{"compound": "fluorosilicate glass (SiOF) with 7% F (modelled as Si36F8O68)", "system": "one He atom, at one cell's bottleneck, in a ring of 8 Si and 8 O atoms, centred 2.41 Å from the nearest atom of the undisturbed glass, closest contact He to O 2.52 Å", "method": "r2SCAN+rVV10", "remark": "not checked against measurements; the glass is a bond-switching model", "activation energy for permeation, from the gas phase to the top of the easiest path through the glass [eV]": 0.07, "migration barrier from the lowest-energy site to the highest saddle point on the most favorable path through the glass [eV]": 0.11, "zero-point energy correction to the permeation barrier [eV]": 0.03}